Calculated properties

crystal & symmetry & system & functional & remark & result \\
\hline
As1 Cu1 Sr1 & P63/mmc & - & DFT-r2SCAN & - & mean atomic volume 22 A^3/atom \\
Dy1 Pd2 Sn1(111) surface & Fm-3m & Dy-terminated, with Pd beneath & DFT-r2SCAN & - & vacuum work function 2.6 eV \\
alpha-Si3N4 & P31c & Zn on Si's site, site 6c at 0.09 0.83 0.29 & DFT-HSE06 & further charges may be stable & trap level Et − Ev (-1/-2) 1.58 eV; trap depth Ec − Et (-1/-2) 4.56 eV \\
Bi1 Ge1 Te3 & P-31m & N on the Te site, optimal growth conditions for forming the defect & r2SCAN+rVV10 with HSE06 band edges & - & ΔEf(q = 0) with the Fermi energy at the VBM 3.06 eV; ΔEf(q = -1) with the Fermi energy at the VBM 3.07 eV \\